{"compound": "2% biaxially compressed free-standing ML 2H-MoS2 containing one Nb_Mo defect", "method": "r2SCAN+rVV10", "stable defect charge q (EF = midgap) [e]": -1}
{"compound": "O on N's site beside a vacancy of N in free-standing monolayer h-BN", "method": "DFT-HSE06", "remark": "a charge is only barely stable", "stable defect charge q (EF = midgap) [e]": 0.00, "upper limit of the stable charge-state range [e]": 2, "lower limit of the stable charge-state range [e]": -1}
{"compound": "Pd adatom on free-standing monolayer 2H-MoSe2", "method": "DFT-HSE06", "stable defect charge q (EF = midgap) [e]": 0.00, "only stable charge state [e]": 0.00}
{"compound": "Ti adatom on freestanding monolayer 2H-WS2 under 4% biaxial tensile strain", "method": "r2SCAN+rVV10", "stable defect charge q (EF = midgap) [e]": 0.00}
{"compound": "Bi substitutional at the Se site of freestanding single-layer 2H-WSe2", "method": "DFT-HSE06", "stable defect charge q (EF = midgap) [e]": -1, "upper limit of the stable charge-state range [e]": 0.00, "lower limit of the stable charge-state range [e]": -1}
{"compound": "free-standing single layer of 1T-SnS2 with one adsorbed nickel atom", "method": "DFT-HSE06", "remark": "a charge is only barely stable", "stable defect charge q (EF = midgap) [e]": 1, "upper limit of the stable charge-state range [e]": 2, "lower limit of the stable charge-state range [e]": 0.00}
{"compound": "substitutional defect Co_Pt in an unsupported 1T-PtS2 sheet one monolayer thick", "method": "dielectric-dependent range-separated hybrid r2SCAN", "remark": "a charge is only barely stable", "stable defect charge q (EF = midgap) [e]": -1, "upper limit of the stable charge-state range [e]": 1, "lower limit of the stable charge-state range [e]": -1}
{"compound": "a vacancy of S in free-standing monolayer PdS2 (pentagonal)", "method": "rev-vdW-DF2", "stable defect charge q (EF = midgap) [e]": 0.00}
{"compound": "substitutional defect Os_Pt in an unsupported 1T-PtSe2 sheet one monolayer thick", "method": "dielectric-dependent range-separated hybrid r2SCAN", "stable defect charge q (EF = midgap) [e]": 0.00, "upper limit of the stable charge-state range [e]": 1, "lower limit of the stable charge-state range [e]": -1}
{"compound": "S_Se substitutional impurity in unsupported Janus monolayer WSSe with 2H structure", "method": "r2SCAN+rVV10", "stable defect charge q (EF = midgap) [e]": 0.00}
{"compound": "Ta substitutional at the Mo site of freestanding single-layer 2H-MoTe2", "method": "dielectric-dependent range-separated hybrid r2SCAN", "remark": "a charge is only barely stable", "stable defect charge q (EF = midgap) [e]": -1, "upper limit of the stable charge-state range [e]": 1, "lower limit of the stable charge-state range [e]": -1}